DFT results

According to r2SCAN+U, FeZrF6 [P-1] has a shear modulus of 14 GPa and a tensile modulus of 27 GPa.
At the r2SCAN level, LiBe$_{4}$N$_{3}$ [P3m1] shows a magnetic moment of 0.0 μ_B/atom.